First-principles data

Formula, Space group, Functional, Formation energy [eV/atom]
orthorhombic Al6P2As3Sb, #25, r2SCAN meta-GGA, -0.58